First-principles data

* monoclinic Au2Ba6OPt in P21/c, No. 14: DFT (r2SCAN) shortest Ba–O distance 2.77 Å, shortest Ba–Pt distance 3.07 Å, shortest Ba–Au distance 3.31 Å
* monoclinic Na2Se3U in C2/m, No. 12: r2SCAN+rVV10 shortest U–Se distance 2.83 Å, shortest Na–Se distance 2.91 Å
* tetragonal AlPd5Ti in P4/mmm, No. 123: DFT (r2SCAN) shortest Pd–Al distance 2.49 Å, shortest Pd–Pd distance 2.74 Å, shortest Ti–Pd distance 2.74 Å
* tetragonal Au2GaGeSr in P4/nmm, No. 129: DFT (r2SCAN) shortest Au–Ge distance 2.56 Å, shortest Au–Ga distance 2.61 Å, shortest Sr–Ge distance 3.39 Å
* tetragonal CdCo2Sc3 in P4/mmm, No. 123: DFT (r2SCAN) shortest Sc–Co distance 2.70 Å, shortest Sc–Cd distance 3.10 Å
* trigonal Al2Au2LaMg in P-3m1, No. 164: DFT (r2SCAN) shortest Au–Al distance 2.58 Å, shortest Mg–Al distance 2.93 Å, shortest La–Au distance 3.38 Å
* hexagonal AlC2Cr4Zn in P-6m2, No. 187: DFT (r2SCAN) shortest Cr–C distance 1.97 Å, shortest Cr–Al distance 2.67 Å, shortest Cr–Zn distance 2.68 Å
* CuP3O8 in C2/m: DFT (r2SCAN) shortest P–O distance 1.48 Å, shortest Cu–O distance 1.83 Å
* rhombohedral AlMgY4Zn2 in R-3m, No. 166: DFT (r2SCAN) shortest Y–Al distance 3.06 Å, shortest Y–Zn distance 3.07 Å, shortest Y–Mg distance 3.18 Å
* tetragonal Ga4Ir5Mn in P4/mmm, No. 123: DFT (r2SCAN) shortest Ir–Ga distance 2.57 Å, shortest Mn–Ir distance 2.66 Å
* NaOsF8 in P4/nmm: DFT (r2SCAN) shortest Os–F distance 1.89 Å, shortest Na–F distance 2.71 Å
* Sc2CuGa in P4/mmm: DFT (r2SCAN) shortest Sc–Cu distance 2.80 Å, shortest Sc–Ga distance 2.90 Å
* TiTaZn in Cmme: DFT (r2SCAN) shortest Zn–Zn distance 2.62 Å, shortest Ti–Zn distance 2.75 Å, shortest Ta–Ta distance 2.77 Å
* orthorhombic Ir2Nb3Ru in Cmmm, No. 65: DFT (r2SCAN) shortest Nb–Ir distance 2.78 Å, shortest Nb–Ru distance 2.78 Å
* monoclinic PdPtSr2 in P21/m, No. 11: DFT (r2SCAN) shortest Pd–Pt distance 2.76 Å, shortest Sr–Pd distance 3.15 Å
* monoclinic Ba2CaPbSe4 in P2/m, No. 10: r2SCAN+rVV10 shortest Ca–Se distance 3.04 Å, shortest Pb–Se distance 3.11 Å, shortest Ba–Se distance 3.22 Å